Simulation summary

crystal & symmetry & case & theory & result \\
\hline
FePt$_2$Sn$_4$ intermetallic & P-1 & Ru on the Fe site (Ru$_\text{Fe}$), 1 in 4 & r²SCAN & DOS near E$_F$ (about ±0.4 eV) 0.388 states/eV per atom; spin polarisation in the vicinity of the Fermi level -4.70 %; net spin magnetisation per cell 2.523 μ_B; maximum atom-resolved spin moment 2.927 μ_B \\
titanium platinum telluride TiPt$_3$Te$_8$ & P-3m1 & Sb on the Pt site (Sb$_\text{Pt}$) (site 1 of 2), 1 in 12 & HSE06+D3(BJ) & DOS near E$_F$ (about ±0.4 eV) 0.311 states/eV per atom \\
zirconium iridium platinum silicide Zr$_2$Ir$_3$PtSi$_4$ & P-4m2 & neutral native Zr interstitial (Zr$_\text{i}$), 30-atom cell & HISS & DOS near E$_F$ (about ±0.4 eV) 0.230 states/eV per atom \\
Cu9ZnGa2 & P4/mmm & neutral Zn-on-Cu antisite (site 3 of 4), 48-atom cell & r²SCAN & DOS near E$_F$ (about ±0.4 eV) 0.269 states/eV per atom \\